Computed values

Within DFT (r2SCAN), Ba4Mn3N6 in Pbcn is found to have a magnetization M of 0.00 Bohr magnetons per atom.